First-principles data

## SrBiVO5 [P-1], substitutional Cl on the O site (Cl_O) (site 3 of 5), 1/20 substitution
GGA-PBEsol results
substitution energy E_sub: 2.54 eV

## LiC2HO2 [P-1]
HSE12 results
computed energy band gap: 4.98 eV

## ordered Ta0.5Nb0.5Co2 [P-6m2], neutral Ta monovacancy (V_Ta), relative to the pure elements, supercell of 36 atoms
r²SCAN results
ΔE_f: 2.29 eV

## In2GaAs2Sb [Pm], substitutional Hf on the In site (Hf_In) (site 1 of 4), doped with 25% hafnium
GGA-PBEsol results
computed energy gap between occupied and unoccupied states: 0.000 eV

## CdHg2SSe2 [Cm], Te substituting for S, 1 in 6
HSE results
substitution energy E_sub: 0.33 eV

## ScCuGe [P-62m], (10-10) surface, 11.1 Å film
r²SCAN results
E_surf: 1.78 J/m²

## B1 yttrium monosulfide, (001) slab, slab thickness = 8.2 Å
r²SCAN results
mean NN distance: 2.676 Å
slab thickness between the outermost nuclei: 5.879 Å
shortest interatomic distance d_min: 2.573 Å

## CaCuF5 [P-1], substitutional Eu on the Ca site (Eu_Ca), 1/4 substitution
GGA-PBEsol results
remark: not the ground state
average DOS within approximately ±0.4 eV of the Fermi level: 0.381 states/eV per atom
spin polarization around the Fermi energy: 52.38 %
maximum site-projected spin moment: 5.962 μB

## Ti2PBi [P63/mmc]
r²SCAN+D3(BJ)+SOC results
average DOS within approximately ±0.4 eV of the Fermi level: 0.526 states/eV per atom

## ordered In0.25Al0.75As [P3m1], (11-20) slab, slab thickness = 10.2 Å
N12-SX results
computed direct band gap: 2.186 eV

## RbLi2BiCl6 [R-3], substitutional Pb on the Bi site (Pb_Bi), 1/4 substitution
r²SCAN+rVV10 results
total magnetic moment per cell: 1 μB
maximum site-projected spin moment: 0.196 μB

## Nb3Mo3Al2C4 [P3m1], neutral interstitial Al (Al_i), relative to the pure elements, supercell of 48 atoms
SCAN results
remark: doubtful: it includes the strain energy of another functional's geometry
ΔE_f: 2.41 eV

## MoSi3C4 [P1], neutral C monovacancy (V_C) (site 1 of 4), relative to the pure elements, supercell of 32 atoms
HSE results
remark: doubtful: it includes the strain energy of another functional's geometry
ΔE_f: 2.79 eV

## CaH2F4 [Fddd], (010) slab, slab thickness = 12.6 Å
HSE results
ionisation energy: 10.26 eV

## Be2HgZnSe4 [Cm], (010) surface, 5.8 Å film
HSE results
computed energy band gap: 2.70 eV

## Pt2Ni3B2 [C2/m], neutral B monovacancy (V_B), relative to the pure elements, supercell of 35 atoms
r²SCAN results
ΔE_f: 1.16 eV

## MnFe3N4 [I-42m], substitutional Cu on the Mn site (Cu_Mn), 1/4 substitution
optB88-vdW results
average DOS within approximately ±0.4 eV of the Fermi level: 0.673 states/eV per atom

## tungsten monoboride [C2/c], substitutional Pt on the W site (Pt_W), 1/14 substitution
r²SCAN results
cell parameter a: 3.184 Å
unit-cell edge length b: 8.445 Å
c-axis length: 3.090 Å
mean dopant–neighbour distance over the 7 closest atoms: 2.377 Å
atomic volume change ΔΩ/Ω_0: 0.416 %

## Co2IrCu2Al3 [Pmm2]
r²SCAN results
average DOS within approximately ±0.4 eV of the Fermi level: 0.432 states/eV per atom
spin polarization around the Fermi energy: -6.77 %
maximum site-projected spin moment: 1.339 μB

## Ti4SiC2S [P-6m2], (11-20) surface, 7.7 Å film
r²SCAN results
workfunction: 3.50 eV

## HfPdIn2 [P4/mmm]
mBEEF results
average DOS within approximately ±0.4 eV of the Fermi level: 0.398 states/eV per atom

## Ag2AuIn [P3m1], (11-20) slab, slab thickness = 6.0 Å
WC results
remark: doubtful
average DOS within approximately ±0.2 eV of the Fermi level: 0.353 states/eV per atom

## Ga4AlP2Sb3 [Cm], substitutional Se on the P site (Se_P) (next to 1 Al and 3 Ga), 1/6 substitution
TM results
computed energy gap between occupied and unoccupied states: 0.000 eV

## GeSi8C [Cm]
HSE results
E_form: 0.13 eV/atom

## AgZnTe2, (110) film, about 9 Å thick, with S for the outermost Te
r²SCAN results
remark: doubtful: the cells may differ in a second way, such as a distortion that only some of them made, so their differences needn't come from the stated change
workfunction: 5.48 eV

## α-boron [R-3m], substitutional Be (Be_B) (6-fold site), 1/48 substitution
r²SCAN results
cell parameter a: 4.896 Å
c-axis length: 12.61 Å
mean dopant–neighbour distance over the 6 closest atoms: 1.841 Å
atomic volume change ΔΩ/Ω_0: 0.886 %

## In6GaSn2 [C2/m]
HSE results
computed energy band gap: 0.00 eV

## SnAu [Pm-3m]
HSE results
average DOS within approximately ±0.2 eV of the Fermi level: 0.361 states/eV per atom
mean Fermi velocity ⟨v_F⟩: 14.87 10⁵ m/s

## Ir2ZnAl [P4/mmm]
r²SCAN+SOC results
average DOS within approximately ±0.4 eV of the Fermi level: 0.298 states/eV per atom

## NiSiP2 [P3m1]
LDA results
computed energy band gap: 0.00 eV

## CaCu4Zn4 [I4/m], (100) slab, slab thickness = 8.2 Å
WC results
remark: doubtful: it includes the strain energy of another functional's geometry
E_surf: 0.77 J/m²

## manganese carbonate [P2/c], (010) slab, slab thickness = 14.3 Å
r²SCAN+rVV10 results
remark: not the ground state
ionisation energy: 5.54 eV